According to ωB97M-V/SMD//B3LYP-D4, the first transition state in the aqueous cleavage of the Si-N bond of Si(OPO(OH)2)(OH)2-NHSiH3 (a cluster model of nitride in phosphoric acid) by two HF (3 further explicit waters, etchant at 1 mol/L, its parts already together, associative path; at this point: Si-F forms) has a Wiberg bond order (WBO) of the silicon–nitrogen bond to the leaving group of 0.80, an IAO atomic charge at the Si centre of 1.87 e, a leaving-nitrogen IAO charge of -1.19 e and a Si-F Wiberg bond order (forming bond) of 0.25.
According to ωB97M-V/SMD//B3LYP-D4, the first transition state of the Si-N bond-breaking wet-etch reaction of Si(OH)F₂-NHSiH₃ (SiN_x cluster model) with aqueous H₂PO₄⁻ (3 further explicit waters, etchant at 1 mol/L, associative path; at this point: Si-O forms) has a Wiberg bond order (WBO) of the silicon–nitrogen bond to the leaving group of 0.80, an IAO atomic charge at the Si centre of 1.95 e, a leaving-nitrogen IAO charge of -1.20 e and a Si-O Wiberg bond order (forming bond) of 0.20.
At the ωB97M-V/SMD//B3LYP-D4 level, the second transition state in the aqueous cleavage of the Si-N bond of Si(OPO(OH)2)(OH)2-NHSiH3 (a cluster model of nitride in phosphoric acid) by H2PO4⁻ (3 further explicit waters, etchant at 1 mol/L, associative path; at this point: Si-N breaks) shows a Wiberg bond order (WBO) of the silicon–nitrogen bond to the leaving group of 0.13, an IAO atomic charge at the Si centre of 1.92 e and a leaving-nitrogen IAO charge of -0.99 e.
At the ωB97M-V/SMD//B3LYP-D4 level, the fourth transition structure for aqueous-phase cleavage of Si-N in SiF₃-NHSiH₃ by HF, as a cluster model of silicon nitride (4 further explicit waters, etchant at 1 mol/L, associative path; at this point: Si-N breaks and H transfer) shows a Wiberg bond order (WBO) of the silicon–nitrogen bond to the leaving group of 0.04, an IAO atomic charge at the Si centre of 2.04 e and a leaving-nitrogen IAO charge of -1.02 e.
According to ωB97M-V/SMD//B3LYP-D4, the second reaction intermediate for cleavage of the Si–N bond in Si(NH₂)₂F-N(SiH₃)₂ (silicon nitride cluster model) by H₂PO₄⁻ in aqueous solution (3 further explicit waters, etchant at 1 mol/L, associative path; at this point: adduct) has a Wiberg bond order (WBO) of the silicon–nitrogen bond to the leaving group of 0.72, an IAO atomic charge at the Si centre of 1.85 e, a leaving-nitrogen IAO charge of -1.34 e and a WBI of the newly formed Si–O bond of 0.72.
According to ωB97M-V/SMD//B3LYP-D4, transition state 2 of the SiF₃-NHCH₃ + OH⁻ reaction in aqueous solution (Si–N scission, cluster model of SiCN) (3 further explicit waters, etchant at 1 mol/L, associative path; at this point: 2 H transfers) has a Wiberg bond order (WBO) of the silicon–nitrogen bond to the leaving group of 0.83, an IAO atomic charge at the Si centre of 1.96 e and a leaving-nitrogen IAO charge of -0.88 e.
At the ωB97M-V/SMD//B3LYP-D4 level, the second transition state in the aqueous cleavage of the Si-N bond of SiF₃-NHSiH₃ (a cluster model of silicon nitride) by water (6 further explicit waters, in pure water, associative path; at this point: H transfer) shows a Wiberg bond order (WBO) of the silicon–nitrogen bond to the leaving group of 0.61, an IAO atomic charge at the Si centre of 1.98 e and a leaving-nitrogen IAO charge of -1.08 e.
At the ωB97M-V/SMD//B3LYP-D4 level, the third intermediate in the aqueous cleavage of the Si-N bond of Si(NHSiH3)(NH2)2-NH2 (a cluster model of silicon nitride) by two HF (3 further explicit waters, etchant at 1 mol/L, its parts already together, associative path; at this point: adduct) shows a Wiberg bond order (WBO) of the silicon–nitrogen bond to the leaving group of 0.86, an IAO atomic charge at the Si centre of 1.78 e, a leaving-nitrogen IAO charge of -1.03 e and a WBI of the newly formed Si–F bond of 0.48.